Simulation summary

formula, symmetry, case, theory, result
cubic W3Ni(1 1 1), "Pm-3m, No. 221", 6.7 Å film, GGA-PBE, density of states N(E) averaged over approximately EF ± 0.2 eV 1.201 states/eV per atom
PtPdGeSi, Pmn21, "(100) surface, 3.6 Å film", GGA-PBEsol, work function 4.83 eV
monoclinic Sn2Ge3SiN8, "C2/m, No. 12", "neutral Ge-site vacancy (6-fold site), 28-atom cell, from the pure elements", GGA-PBEsol, formation energy 6.85 eV
trigonal Cd2PCl(11-20), "P3m1, No. 156", 4.3 Å film, HSE, E_vac − E_CBM 3.32 eV